DFT results

- BeHg3S2Se2 [Fmm2, no. 42], (001) biaxial strain, ε_∥ = +2%, ε_⊥ = 0: PBEsol ΔE vs. the undeformed cell 7.414 meV atom⁻¹, mean in-plane stress (negative in compression) 2.418 GPa
- tetragonal scheelite BiVO4 [I41/a], +2% uniaxial strain along [001], other dimensions held: r2SCAN ΔE vs. the undeformed cell 2.789 meV atom⁻¹, uniaxial stress (+ tensile, − compressive) 3.415 GPa
- Ti3Pt4 intermetallic [I4/mmm, no. 139], uniaxial [100] strain of +1.6%, laterally clamped: PET-MAD-S 1.6 (machine-learned potential) ΔE vs. the undeformed cell 2.290 meV atom⁻¹, uniaxial stress (+ tensile, − compressive) 2.748 GPa
- AlSb [P63/mmc], +2% biaxial strain in the (0001) plane: LDA (remark: doubtful) ΔE vs. the undeformed cell 3.570 meV atom⁻¹
- Zr2As [I4/mmm], +1% uniaxial strain along [001]: PET-OMAD-S (machine-learned potential) ΔE vs. the undeformed cell 1.231 meV atom⁻¹, uniaxial stress (+ tensile, − compressive) 1.952 GPa
- Bi2OS2 [P4/nmm, no. 129], (110) biaxial strain, ε_∥ = +3%, ε_⊥ = 0: MACE-MPA-0+D3(BJ) (machine-learned potential) ΔE vs. the undeformed cell 19.26 meV atom⁻¹, mean in-plane stress (negative in compression) 4.370 GPa
- ordered In0.5Al0.5Sb [P3m1, no. 156], biaxially strained by -1.5% in the (0001) plane: r2SCAN+rVV10 ΔE vs. the undeformed cell 5.240 meV atom⁻¹, mean in-plane stress (negative in compression) -1.765 GPa
- wurtzite ZnTe, shear strain of +1.12% between the [0001] and [1-100] directions: Stillinger-Weber (force field) ΔE vs. the undeformed cell 0.205 meV atom⁻¹, shear component of the stress tensor 0.208 GPa
- indium aluminum gallium selenide In2AlGaSe4 [P1, no. 1], (001) biaxial strain, ε_∥ = +1.6%, ε_⊥ = 0: r2SCAN (remark: doubtful: the cell's symmetry or starting geometry may have kept it from a lower structure) ΔE vs. the undeformed cell 2.972 meV atom⁻¹
- beryllium cadmium oxide BeCdO2 [I-42d, no. 122], +2% [100] uniaxial strain: SCAN+rVV10 ΔE vs. the undeformed cell 1.727 meV atom⁻¹, uniaxial stress (+ tensile, − compressive) 2.680 GPa
- ordered AlP0.5As0.5 [Pmc2_1, no. 26], +0.5% [100] uniaxial strain: mBEEF ΔE vs. the undeformed cell 0.214 meV atom⁻¹, uniaxial stress (+ tensile, − compressive) 0.661 GPa
- calcium cadmium copper arsenide Ca3Cd2Cu2As4 [P-3m1, no. 164], biaxially strained by -1.5% in the (11-20) plane: r2SCAN ΔE vs. the undeformed cell 3.979 meV atom⁻¹, mean in-plane stress (negative in compression) -2.003 GPa